## K<sub>3</sub>Sb (space group P6<sub>3</sub>/mmc), 2 GPa
r2SCAN results
change in volume: -11.12 %

## Sn<sub>2</sub>C<sub>3</sub>Si<sub>3</sub> (space group Pm)
r²SCAN+rVV10 results
remark: doubtful: it includes the strain energy of another functional's geometry
energy of formation: 0.71 eV/atom